1. ZrTi2Pt3Si3 (P3m1, trigonal), +2% equibiaxial strain in (0001), other strain components zero: r²SCAN harmonic mean of the directional hole effective masses 0.612 m0, energy relative to the unstrained structure 16.67 meV/atom, average of the two in-plane principal stresses (tension taken as positive) 7.418 GPa
2. C4H10NO5Re (Pca2_1, orthorhombic), under 0.5 GPa pressure: HSEsol+SOC (remark: doubtful) harmonic mean of the directional hole effective masses 7.779 m0